Computed values

crystal & system & functional & remark & shortest Ge–Ge bond length [Å] & Ge-Ge bond length (max) [Å] & bond length between surface Ge and adsorbate Si [Å] \\
\hline
H–Ge(100)(2×1) with one Ge–H bond per dimer atom & surface Ge atom (bonded to 3 Ge, and to Si of the adsorbate; 0.1 Å above the adsorbate-free surface's top heavy atom) beside the adsorbed product of the step Ge-H* + SiH(NMe2)3 → Ge-SiH(NMe2)2* + HNMe2, adsorbed at a surface density of 0.78 × 10¹⁴ per cm² & r2SCAN+rVV10 & the product may have lower forms & 2.45 & 2.51 & 2.39 \\